compound & case & functional & shortest bond from adsorbate F to surface Al [Å] \\
\hline
F* on Al-terminated Al$_{3}$Ta(110) with C$_{2}$H$_{5}$* preadsorbed at a coverage of 2.9 nm⁻² & slab area 1.4 × 10⁻¹⁴ cm² per cell & rev-vdW-DF2 & 1.90 \\